First-principles data

Compound	Case	Method	Remark	Result
amorphous InGaZnO₄ quenched at 270 K/ps	In atom (neighbours O at 2.10, 2.16, 2.22, 2.23, 2.24 and 2.27 Å; nearest metal Zn at 3.09 Å; 5.0 Å from the defect) at an O vacancy (charge +1; the missing O was bonded to 2 In, 1 Ga and 1 Zn; nearest metals Ga at 1.9 Å, Zn at 2.0 Å, In at 2.2 Å, In at 2.3 Å and In at 3.7 Å)	r²SCAN	not checked against measurements; a learned potential made the glass; it may ionize in a larger cell; this method's Ga and In couplings were 30 to 70% too small in two measured radicals; the isotropic part lacks core polarization; this form is never the stable one in HSE06	isotropic ¹¹⁵In HFCC 258 MHz; weakest principal hyperfine coupling to the indium-115 nucleus 254 MHz; intermediate-magnitude principal value of the ¹¹⁵In hyperfine tensor 255 MHz; ¹¹⁵In hyperfine interaction along the principal axis of strongest coupling 265 MHz
amorphous In-Ga-Zn-O (In:Ga:Zn = 1:4:1)	In atom (neighbours O at 2.13, 2.14, 2.15 and 2.20 Å; nearest metal Ga at 3.12 Å; 1.36 Å from the defect) at an O vacancy (charge +1; the missing O was bonded to 1 In and 2 Ga; nearest metals In at 1.4 Å, Ga at 1.8 Å, Ga at 3.2 Å, Ga at 3.3 Å and Ga at 3.4 Å)	HSE06 on r2SCAN geometries	not checked against measurements; a learned potential made the glass; this method's Ga and In couplings were 30 to 70% too small in two measured radicals; the isotropic part lacks core polarization; this form is never the stable one in HSE06	isotropic ¹¹⁵In HFCC 2028 MHz; weakest principal hyperfine coupling to the indium-115 nucleus 1958 MHz; intermediate-magnitude principal value of the ¹¹⁵In hyperfine tensor 1963 MHz; ¹¹⁵In hyperfine interaction along the principal axis of strongest coupling 2162 MHz
amorphous In-Ga-Zn-O (In:Ga:Zn = 1:2:1)	In atom (neighbours O at 2.10, 2.12, 2.16, 2.19, 2.20 and 2.23 Å; nearest metal Ga at 2.92 Å; 4.33 Å from the defect) at an O vacancy (charge +1; the missing O was bonded to 1 In and 2 Ga; nearest metals In at 1.7 Å, Ga at 2.0 Å, Ga at 2.0 Å, Ga at 3.6 Å and Ga at 3.8 Å)	LAK on r2SCAN geometries	not checked against measurements; a learned potential made the glass; the isotropic part lacks core polarization; this form is never the stable one in HSE06	isotropic ¹¹⁵In HFCC 44.6 MHz; weakest principal hyperfine coupling to the indium-115 nucleus 44.1 MHz; intermediate-magnitude principal value of the ¹¹⁵In hyperfine tensor 44.4 MHz; ¹¹⁵In hyperfine interaction along the principal axis of strongest coupling 45.2 MHz
amorphous In-Ga-Zn-O (In:Ga:Zn = 2:2:1)	In atom (neighbours O at 2.08, 2.09, 2.18, 2.27, 2.27 and 2.27 Å; H at 2.35 Å; nearest metal In at 3.16 Å; 2.35 Å from the defect) at interstitial H (charge 0; as H on metal; nearest metals In at 2.3 Å, Ga at 2.3 Å, In at 2.4 Å, Ga at 2.4 Å and Ga at 2.9 Å)	r²SCAN	a learned potential made the glass; this method's Ga and In couplings were 30 to 70% too small in two measured radicals; the isotropic part lacks core polarization; this form is never the stable one in HSE06	isotropic ¹¹⁵In HFCC -137 MHz; weakest principal hyperfine coupling to the indium-115 nucleus -134 MHz; intermediate-magnitude principal value of the ¹¹⁵In hyperfine tensor -138 MHz; ¹¹⁵In hyperfine interaction along the principal axis of strongest coupling -139 MHz
amorphous In-Ga-Zn-O (In:Ga:Zn = 4:1:1)	In atom (neighbours O at 2.05, 2.11, 2.14, 2.23 and 2.26 Å; nearest metal In at 3.14 Å; 2.35 Å from the defect) at an O vacancy (charge +1; the missing O was bonded to 4 In; nearest metals In at 2.2 Å, In at 2.2 Å, In at 2.3 Å, In at 2.7 Å and In at 3.8 Å)	LAK on r2SCAN geometries	not checked against measurements; a learned potential made the glass; it may ionize in a larger cell; the isotropic part lacks core polarization; this form is never the stable one in HSE06	isotropic ¹¹⁵In HFCC 297 MHz; weakest principal hyperfine coupling to the indium-115 nucleus 284 MHz; intermediate-magnitude principal value of the ¹¹⁵In hyperfine tensor 285 MHz; ¹¹⁵In hyperfine interaction along the principal axis of strongest coupling 322 MHz
amorphous In-Ga-Zn-O (In:Ga:Zn = 1:1:4)	In atom (neighbours O at 2.05, 2.06, 2.19, 2.24 and 2.30 Å; nearest metal Zn at 3.06 Å; 4.37 Å from the defect) at an O vacancy (charge +1; the missing O was bonded to 1 Ga and 2 Zn; nearest metals Ga at 1.8 Å, Zn at 2.0 Å, Zn at 2.3 Å, Zn at 3.1 Å and Zn at 3.1 Å)	HSE06 on r2SCAN geometries	not checked against measurements; a learned potential made the glass; this method's Ga and In couplings were 30 to 70% too small in two measured radicals; the isotropic part lacks core polarization; this form is never the stable one in HSE06	isotropic ¹¹⁵In HFCC 47.4 MHz; weakest principal hyperfine coupling to the indium-115 nucleus 45.4 MHz; intermediate-magnitude principal value of the ¹¹⁵In hyperfine tensor 45.6 MHz; ¹¹⁵In hyperfine interaction along the principal axis of strongest coupling 51.4 MHz
a-In-Ga-O (cation ratio In:Ga = 1:2)	In atom (neighbours O at 2.09, 2.18, 2.20 and 2.42 Å; nearest metal Ga at 3.09 Å; 2.07 Å from the defect) with the most spin in its sphere at an O vacancy (charge +1; the missing O was bonded to 1 In and 2 Ga; nearest metals In at 2.1 Å, Ga at 2.3 Å, Ga at 2.4 Å, In at 3.1 Å and Ga at 3.5 Å)	HSE06 on r2SCAN geometries	not checked against measurements; a learned potential made the glass; this method's Ga and In couplings were 30 to 70% too small in two measured radicals; the isotropic part lacks core polarization; this form is never the stable one in HSE06	isotropic ¹¹⁵In HFCC 6527 MHz; weakest principal hyperfine coupling to the indium-115 nucleus 6437 MHz; intermediate-magnitude principal value of the ¹¹⁵In hyperfine tensor 6442 MHz; ¹¹⁵In hyperfine interaction along the principal axis of strongest coupling 6703 MHz
amorphous In-Ga oxide (In:Ga = 1:1)	In atom (neighbours O at 2.04, 2.11, 2.18, 2.28 and 2.39 Å; H at 1.95 Å; nearest metal Ga at 2.95 Å; 1.95 Å from the defect) at interstitial H (charge 0; as H on metal; nearest metals In at 1.9 Å, Ga at 2.3 Å, In at 2.5 Å, Ga at 2.9 Å and In at 3.1 Å)	r²SCAN	a learned potential made the glass; the structure isn't a minimum in HSE06; this method's Ga and In couplings were 30 to 70% too small in two measured radicals; the isotropic part lacks core polarization; this form is never the stable one in HSE06	isotropic ¹¹⁵In HFCC -386 MHz; weakest principal hyperfine coupling to the indium-115 nucleus -316 MHz; intermediate-magnitude principal value of the ¹¹⁵In hyperfine tensor -417 MHz; ¹¹⁵In hyperfine interaction along the principal axis of strongest coupling -426 MHz
amorphous In-Ga-Zn-O (In:Ga:Zn = 10:1:1)	In atom (neighbours O at 2.04, 2.05 and 2.09 Å; nearest metal Ga at 3.31 Å; 1.66 Å from the defect) with the most spin in its sphere at an O vacancy (charge +1; the missing O was bonded to 3 In; nearest metals In at 1.7 Å, In at 2.2 Å, In at 2.3 Å, In at 3.2 Å and In at 3.6 Å)	LAK on r2SCAN geometries	not checked against measurements; a learned potential made the glass; the isotropic part lacks core polarization; this form is never the stable one in HSE06	isotropic ¹¹⁵In HFCC 3546 MHz; weakest principal hyperfine coupling to the indium-115 nucleus 3439 MHz; intermediate-magnitude principal value of the ¹¹⁵In hyperfine tensor 3441 MHz; ¹¹⁵In hyperfine interaction along the principal axis of strongest coupling 3759 MHz
a-In-Zn-O (cation ratio In:Zn = 1:3)	In atom (neighbours O at 2.07, 2.11, 2.18 and 2.21 Å; nearest metal Zn at 3.12 Å; 1.87 Å from the defect) with the most spin in its sphere at an O vacancy (charge +1; the missing O was bonded to 1 In and 3 Zn; nearest metals In at 1.9 Å, Zn at 2.2 Å, Zn at 2.5 Å, Zn at 2.5 Å and In at 3.3 Å)	r²SCAN	not checked against measurements; a learned potential made the glass; it may ionize in a larger cell; this method's Ga and In couplings were 30 to 70% too small in two measured radicals; the isotropic part lacks core polarization; this form is never the stable one in HSE06	isotropic ¹¹⁵In HFCC 2850 MHz; weakest principal hyperfine coupling to the indium-115 nucleus 2792 MHz; intermediate-magnitude principal value of the ¹¹⁵In hyperfine tensor 2793 MHz; ¹¹⁵In hyperfine interaction along the principal axis of strongest coupling 2965 MHz
amorphous In-Ga-Zn-O (In:Ga:Zn = 2:1:1)	In atom (neighbours O at 2.00, 2.07, 2.12, 2.16 and 2.39 Å; nearest metal In at 3.19 Å; 2.89 Å from the defect) at interstitial H (charge 0; as H on metal; nearest metals Ga at 1.9 Å, Zn at 2.6 Å, Ga at 2.7 Å, Ga at 2.8 Å and In at 2.9 Å)	LAK on r2SCAN geometries	a learned potential made the glass; the isotropic part lacks core polarization; this form is never the stable one in HSE06	isotropic ¹¹⁵In HFCC -29.0 MHz; weakest principal hyperfine coupling to the indium-115 nucleus -28.3 MHz; intermediate-magnitude principal value of the ¹¹⁵In hyperfine tensor -29.1 MHz; ¹¹⁵In hyperfine interaction along the principal axis of strongest coupling -29.5 MHz
amorphous In-Zn oxide (In:Zn = 5:1)	In atom (neighbours O at 2.12, 2.17, 2.20, 2.24, 2.26 and 2.34 Å; nearest metal Zn at 3.09 Å; 5.13 Å from the defect) at an O vacancy (charge +1; the missing O was bonded to 3 In; nearest metals In at 2.1 Å, In at 2.5 Å, In at 2.6 Å, In at 3.1 Å and In at 3.3 Å)	LAK on r2SCAN geometries	not checked against measurements; a learned potential made the glass; it may ionize in a larger cell; the isotropic part lacks core polarization; this form is never the stable one in HSE06	isotropic ¹¹⁵In HFCC 228 MHz; weakest principal hyperfine coupling to the indium-115 nucleus 225 MHz; intermediate-magnitude principal value of the ¹¹⁵In hyperfine tensor 225 MHz; ¹¹⁵In hyperfine interaction along the principal axis of strongest coupling 234 MHz
amorphous In-Ga-Zn-O (In:Ga:Zn = 4:2:3)	In atom (neighbours O at 2.15, 2.17, 2.18, 2.20, 2.22 and 2.25 Å; nearest metal Zn at 2.98 Å; 4.58 Å from the defect) at interstitial H (charge 0; as H on metal; nearest metals Zn at 1.8 Å, Ga at 2.6 Å, Zn at 2.8 Å, In at 2.8 Å and In at 3.1 Å)	LAK on r2SCAN geometries	a learned potential made the glass; the structure isn't a minimum in HSE06; the isotropic part lacks core polarization; this form is never the stable one in HSE06	isotropic ¹¹⁵In HFCC 59.9 MHz; weakest principal hyperfine coupling to the indium-115 nucleus 54.4 MHz; intermediate-magnitude principal value of the ¹¹⁵In hyperfine tensor 55.0 MHz; ¹¹⁵In hyperfine interaction along the principal axis of strongest coupling 70.4 MHz
amorphous In-Ga-Zn-O (In:Ga:Zn = 2:3:1)	In atom (neighbours O at 2.09, 2.16, 2.23, 2.25, 2.26 and 2.28 Å; nearest metal Ga at 3.09 Å; 4.36 Å from the defect) at an O vacancy (charge +1; the missing O was bonded to 1 In and 2 Ga; nearest metals Ga at 1.9 Å, In at 2.6 Å, Ga at 2.8 Å, In at 3.2 Å and Ga at 3.5 Å)	r²SCAN	not checked against measurements; a learned potential made the glass; it may ionize in a larger cell; this method's Ga and In couplings were 30 to 70% too small in two measured radicals; the isotropic part lacks core polarization; this form is never the stable one in HSE06	isotropic ¹¹⁵In HFCC 178 MHz; weakest principal hyperfine coupling to the indium-115 nucleus 177 MHz; intermediate-magnitude principal value of the ¹¹⁵In hyperfine tensor 178 MHz; ¹¹⁵In hyperfine interaction along the principal axis of strongest coupling 179 MHz
amorphous In-Ga oxide (In:Ga = 2:1)	In atom (neighbours O at 2.08, 2.08, 2.14, 2.23 and 2.24 Å; nearest metal Ga at 2.93 Å; 4.87 Å from the defect) at an O vacancy (charge +1; the missing O was bonded to 4 In; nearest metals In at 2.1 Å, In at 2.2 Å, In at 2.3 Å, In at 2.7 Å and Ga at 3.6 Å)	LAK on r2SCAN geometries	not checked against measurements; a learned potential made the glass; the isotropic part lacks core polarization; this form is never the stable one in HSE06	isotropic ¹¹⁵In HFCC 75.5 MHz; weakest principal hyperfine coupling to the indium-115 nucleus 72.7 MHz; intermediate-magnitude principal value of the ¹¹⁵In hyperfine tensor 72.9 MHz; ¹¹⁵In hyperfine interaction along the principal axis of strongest coupling 81.0 MHz
amorphous In-Ga-Zn-O (In:Ga:Zn = 1:3:6)	In atom (neighbours O at 2.03, 2.13, 2.23 and 2.26 Å; nearest metal Zn at 2.82 Å; 2.15 Å from the defect) with the most spin in its sphere at an O vacancy (charge +1; the missing O was bonded to 1 In, 1 Ga and 1 Zn; nearest metals In at 2.1 Å, Ga at 2.2 Å, Zn at 2.4 Å, Zn at 3.2 Å and Ga at 3.2 Å)	LAK on r2SCAN geometries	not checked against measurements; a learned potential made the glass; it may ionize in a larger cell; the isotropic part lacks core polarization; this form is never the stable one in HSE06	isotropic ¹¹⁵In HFCC 4657 MHz; weakest principal hyperfine coupling to the indium-115 nucleus 4565 MHz; intermediate-magnitude principal value of the ¹¹⁵In hyperfine tensor 4567 MHz; ¹¹⁵In hyperfine interaction along the principal axis of strongest coupling 4840 MHz
amorphous In-Ga oxide (In:Ga = 3:1)	In atom (neighbours O at 2.06, 2.11, 2.18, 2.26, 2.31 and 2.57 Å; nearest metal In at 3.08 Å; 4.98 Å from the defect) at an O vacancy (charge +1; the missing O was bonded to 1 In and 2 Ga; nearest metals Ga at 1.7 Å, Ga at 2.2 Å, In at 2.2 Å, In at 3.2 Å and Ga at 3.2 Å)	LAK on r2SCAN geometries	not checked against measurements; a learned potential made the glass; the isotropic part lacks core polarization; this form is never the stable one in HSE06	isotropic ¹¹⁵In HFCC 93.0 MHz; weakest principal hyperfine coupling to the indium-115 nucleus 91.0 MHz; intermediate-magnitude principal value of the ¹¹⁵In hyperfine tensor 91.0 MHz; ¹¹⁵In hyperfine interaction along the principal axis of strongest coupling 98.0 MHz
a-In-Zn-O (cation ratio In:Zn = 1:2)	In atom (neighbours O at 2.13, 2.13, 2.14, 2.27 and 2.29 Å; nearest metal In at 2.98 Å; 2.21 Å from the defect) at an O vacancy (charge +1; the missing O was bonded to 2 In and 2 Zn; nearest metals In at 2.0 Å, Zn at 2.1 Å, In at 2.2 Å, Zn at 2.9 Å and Zn at 3.5 Å)	LAK on r2SCAN geometries	not checked against measurements; a learned potential made the glass; it may ionize in a larger cell; the isotropic part lacks core polarization; this form is never the stable one in HSE06	isotropic ¹¹⁵In HFCC 858 MHz; weakest principal hyperfine coupling to the indium-115 nucleus 826 MHz; intermediate-magnitude principal value of the ¹¹⁵In hyperfine tensor 827 MHz; ¹¹⁵In hyperfine interaction along the principal axis of strongest coupling 920 MHz
a-In-Zn-O (cation ratio In:Zn = 1:1)	In atom (neighbours O at 2.16, 2.22, 2.22, 2.25, 2.26 and 2.28 Å; nearest metal Zn at 2.89 Å; 4.84 Å from the defect) at an O vacancy (charge +1; the missing O was bonded to 1 In and 2 Zn; nearest metals Zn at 1.7 Å, Zn at 2.0 Å, In at 2.4 Å, In at 3.4 Å and Zn at 3.6 Å)	r²SCAN	not checked against measurements; a learned potential made the glass; the structure isn't a minimum in HSE06; it may ionize in a larger cell; this method's Ga and In couplings were 30 to 70% too small in two measured radicals; the isotropic part lacks core polarization; this form is never the stable one in HSE06	isotropic ¹¹⁵In HFCC 124 MHz; weakest principal hyperfine coupling to the indium-115 nucleus 123 MHz; intermediate-magnitude principal value of the ¹¹⁵In hyperfine tensor 124 MHz; ¹¹⁵In hyperfine interaction along the principal axis of strongest coupling 126 MHz
amorphous In-Ga-Zn-O (In:Ga:Zn = 2:1:2)	In atom (neighbours O at 2.06, 2.15, 2.19, 2.19, 2.33 and 2.60 Å; nearest metal Ga at 3.02 Å; 4.52 Å from the defect) at an O vacancy (charge +1; the missing O was bonded to 3 In and 1 Ga; nearest metals Ga at 1.8 Å, In at 2.4 Å, In at 2.4 Å, In at 2.5 Å and Ga at 3.6 Å)	HSE06 on r2SCAN geometries	not checked against measurements; a learned potential made the glass; this method's Ga and In couplings were 30 to 70% too small in two measured radicals; the isotropic part lacks core polarization; this form is never the stable one in HSE06	isotropic ¹¹⁵In HFCC 95.0 MHz; weakest principal hyperfine coupling to the indium-115 nucleus 94.0 MHz; intermediate-magnitude principal value of the ¹¹⁵In hyperfine tensor 95.0 MHz; ¹¹⁵In hyperfine interaction along the principal axis of strongest coupling 97.0 MHz
amorphous In-Ga-Zn oxide (In:Ga:Zn = 3:1:2)	metal with the most spin at an O vacancy (charge +1)	LAK on r2SCAN geometries	not checked against measurements; a learned potential made the glass; the isotropic part lacks core polarization; such forms are almost never the stable ones; most sites may ionize in a larger cell	isotropic ¹¹⁵In hyperfine coupling (mean over 10 sites where that is In) 3279 MHz; isotropic ¹¹⁵In HFCC (minimum over 10 sites with In as that atom) 1599 MHz; ¹¹⁵In isotropic hyperfine constant A_iso (highest of the 10 sites at which that atom is In) 5934 MHz; scatter (1σ) of the isotropic ¹¹⁵In hyperfine coupling (over 10 sites where that is In) 1382 MHz
amorphous In-Ga-Zn-O (In:Ga:Zn = 1:1:2)	In atom (neighbours O at 2.11, 2.12, 2.13, 2.15 and 2.19 Å; nearest metal Zn at 2.89 Å; 3.03 Å from the defect) at an O vacancy holding two H (charge +1; as two H on metals; the missing O was bonded to 1 Ga and 2 Zn; nearest metals Ga at 1.9 Å, Zn at 2.0 Å, Zn at 2.2 Å, Zn at 3.2 Å and Ga at 3.3 Å)	r²SCAN	a learned potential made the glass; the structure isn't a minimum in HSE06; this method's Ga and In couplings were 30 to 70% too small in two measured radicals; the isotropic part lacks core polarization; this form is never the stable one in HSE06	isotropic ¹¹⁵In HFCC -31.7 MHz; weakest principal hyperfine coupling to the indium-115 nucleus -30.3 MHz; intermediate-magnitude principal value of the ¹¹⁵In hyperfine tensor -31.9 MHz; ¹¹⁵In hyperfine interaction along the principal axis of strongest coupling -32.9 MHz
a-In-Ga-O (cation ratio In:Ga = 1:5)	In atom (neighbours O at 2.10, 2.13, 2.14, 2.24 and 2.58 Å; nearest metal Ga at 3.12 Å; 3.55 Å from the defect) with the most spin in its sphere at an O vacancy holding one H (charge 0; as H on metal; the missing O was bonded to 3 Ga; nearest metals Ga at 1.7 Å, Ga at 1.8 Å, Ga at 2.2 Å, Ga at 3.4 Å and Ga at 3.5 Å)	LAK on r2SCAN geometries	not checked against measurements; a learned potential made the glass; it may ionize in a larger cell; the isotropic part lacks core polarization; this form is never the stable one in HSE06	isotropic ¹¹⁵In HFCC 3289 MHz; weakest principal hyperfine coupling to the indium-115 nucleus 3230 MHz; intermediate-magnitude principal value of the ¹¹⁵In hyperfine tensor 3232 MHz; ¹¹⁵In hyperfine interaction along the principal axis of strongest coupling 3405 MHz
amorphous In-Ga-Zn-O (In:Ga:Zn = 1:3:2)	In atom (neighbours O at 2.10, 2.10, 2.23, 2.24, 2.40 and 2.44 Å; nearest metal Ga at 3.07 Å; 3.75 Å from the defect) at an O vacancy (charge +1; the missing O was bonded to 1 In and 3 Ga; nearest metals Ga at 1.6 Å, Ga at 1.8 Å, Ga at 2.3 Å, In at 2.4 Å and Ga at 3.2 Å)	r²SCAN	not checked against measurements; a learned potential made the glass; this method's Ga and In couplings were 30 to 70% too small in two measured radicals; the isotropic part lacks core polarization; this form is never the stable one in HSE06	isotropic ¹¹⁵In HFCC 59.2 MHz; weakest principal hyperfine coupling to the indium-115 nucleus 58.4 MHz; intermediate-magnitude principal value of the ¹¹⁵In hyperfine tensor 58.5 MHz; ¹¹⁵In hyperfine interaction along the principal axis of strongest coupling 60.8 MHz